Calculations on SrHf7 in Pmm2 with BLYP yield an energy of formation of 0.23 eV per atom.
In the lab, AlN (P63mc) shows a band gap of 6.1 eV (direct). Calculations on layered hexagonal AlN in P63/mmc (started as P63/mmc) with HSE06@PBE yield a calculated band gap of 4.52 eV.
With HSE06@PBE, we obtain for a freestanding sheet of In4Se3S (+2.4% biaxial strain in its plane) a calculated smallest direct gap of 1.900 eV.
With HSE06@PBE, we obtain for hexagonal LaKO2 in P63/mmc a calculated band gap of 2.55 eV.